According to PBEsol ΔSCF on HSE06 geometries, an Al atom (bonded to 4 O at 1.76 to 1.91 Å and 1 F at 2.02 Å; bonded to the added F; 2.0 Å into the amorphous Al2O3 from the interface) at an O vacancy with added F (charge +1; 0.3 Å into the amorphous Al2O3 from the interface) in a stack of amorphous SiO2 capped with amorphous Al2O3 (remark: atoms' shifts narrowly missed their lab check; one small model of the interface; includes a wider rearrangement of the stack; the frozen core made Al's shifts 12% off in test molecules) has a change in the same atom's Al 2p binding energy on introducing the defect of 1.57 eV, an initial-state component of the Al 2p CLS vs. the same atom in the defect-free cell of 1.63 eV and a final-state contribution to the Al 2p core-level shift relative to the same atom without the defect of -0.06 eV.

At the PBEsol ΔSCF on HSE06 geometries level, an Al atom (bonded to 4 O at 1.75 to 1.84 Å; 2.3 Å from the defect's centre; 0.7 Å into the amorphous Al2O3 from the interface) at an O vacancy (charge 0; 0.4 Å into the amorphous Al2O3 from the interface) in a stack of amorphous InGaZnO4 capped with amorphous Al2O3 (remark: atoms' shifts narrowly missed their lab check; one small model of the interface; includes a wider rearrangement of the stack; the frozen core made Al's shifts 12% off in test molecules) shows a change in the same atom's Al 2p binding energy on introducing the defect of -0.19 eV, an initial-state component of the Al 2p CLS vs. the same atom in the defect-free cell of -0.14 eV and a final-state contribution to the Al 2p core-level shift relative to the same atom without the defect of -0.05 eV.

At the r2SCAN ΔSCF level, the point defect Co_i in sapphire (alumina) (charge +3, atom: Al with 6 O at 1.81 to 1.97 Å and 1 Co at 2.26 Å, 2.3 Å from the defect) (remark: such values missed their lab check, which had only other elements) shows an Al 2p binding energy shift with respect to the pristine bulk of 1.34 eV, an initial-state contribution to the Al 2p core-level shift relative to the perfect crystal of 1.46 eV and a final-state relaxation contribution to the Al 2p BE shift from the perfect-lattice value of -0.12 eV.

According to PBEsol ΔSCF on HSE06 geometries, an Al atom (bonded to 5 O at 1.83 to 1.96 Å; 1.6 Å from the defect's centre; 0.1 Å into the amorphous HfO2 from the interface) at an O vacancy (charge +2; 1.7 Å into the amorphous HfO2 from the interface) in a stack of amorphous Al2O3 capped with amorphous HfO2 (remark: atoms' shifts narrowly missed their lab check; one small model of the interface; includes a wider rearrangement of the stack; the frozen core made Al's shifts 12% off in test molecules; the band offset between the layers probably has the wrong sign) has an Al 2p binding energy shift relative to the average inside the defect-free amorphous Al2O3 of 0.78 eV, an Al 2p ΔBE (initial-state part, ref. mean BE inside a-Al2O3 without the defect) of 1.03 eV and an Al 2p binding energy shift arising from final-state effects, relative to the average line inside the amorphous Al2O3 in the absence of the defect of -0.25 eV.

At the HSE06 ΔSCF on r2SCAN geometries level, the C_Si-Al_Si associate in diamond cubic silicon (charge -1, atom: Al with 1 C at 2.09 Å and 3 Si at 2.47 Å, part of the defect) (remark: such values missed their lab check, which had only other elements; one k-point can split like atoms by about 0.3 eV) shows an Al 2p XPS chemical shift vs. Al on the Si site (q = -1) of 0.73 eV.

At the PBEsol ΔSCF on r2SCAN geometries level, Si on Al's site next to interstitial N in wurtzite AlN in P63mc (charge 0, atom: Al with 5 N at 1.91 to 2.05 Å, 2.0 Å from the defect) (remark: such values missed their lab check, which had only other elements) shows an Al 2p binding energy shift with respect to the pristine bulk of 0.13 eV.

According to PBEsol ΔSCF on r2SCAN geometries, an Al atom (bonded to 8 Ti at 2.66 to 2.78 Å and 1 La at 3.31 Å; bonded to the added La; 0.4 Å into the electrode from the electrode's outer plane) at La on Hf's site (2.8 Å into the monoclinic HfO2(001) from the electrode's outer plane) in a stack of monoclinic HfO2(001) slab confined between the (001) faces of two Ti3AlC electrodes (remark: atoms' shifts narrowly missed their lab check; one small model of the interface; the stack's own moments are left out; the frozen core made Al's shifts 12% off in test molecules) has a change in the same atom's Al 2p binding energy on introducing the defect of -0.15 eV, an initial-state component of the Al 2p CLS vs. the same atom in the defect-free cell of -0.16 eV and a final-state contribution to the Al 2p core-level shift relative to the same atom without the defect of 0.01 eV.

According to HSE06 ΔSCF, an Al atom (bonded to 4 O at 1.79 to 2.08 Å and 1 H at 1.79 Å; bonded to the added H; 0.3 Å into the amorphous InGaZn4O7 from the interface) at an O vacancy with added 2 H (charge +2; 1.2 Å into the amorphous Al2O3 from the interface) in a stack of amorphous InGaZn4O7 capped with amorphous Al2O3 (remark: atoms' shifts narrowly missed their lab check; one small model of the interface; includes a wider rearrangement of the stack; the frozen core made Al's shifts 12% off in test molecules) has a change in the same atom's Al 2p binding energy on introducing the defect of 0.74 eV.